First-principles data

formula & symmetry & functional & density of states within about 0.4 eV of the Fermi level [states/eV per atom] \\
\hline
rhombohedral Mg₅ZnSc₃As₆ & R3 & DFT (r2SCAN) & 0.383 \\